Hg3As2Cl2 (space group P-1), Se substituting for Cl, 1 in 10 / SevenNet-l3i5+D3(BJ) (machine-learned potential) / energy of substitution: 1.0 eV
Ag<sub>3</sub>PTe<sub>4</sub> (100) (space group Pmn2<sub>1</sub>), thickness t = 13.0 Å / DFT (PBEsol) / ionization potential (IP): 4.5 eV
V<sub>5</sub>W<sub>4</sub>Ru (110) (space group P4/mmm), thickness t = 8.6 Å / r2SCAN meta-GGA / electronic density of states near the Fermi level (within about 0.2 eV): 0.809 states/eV per atom
AgCuZnGeTe<sub>4</sub> (space group I-4) / r2SCAN meta-GGA / electronic density of states near the Fermi level (within about 0.4 eV): 0.140 states/eV per atom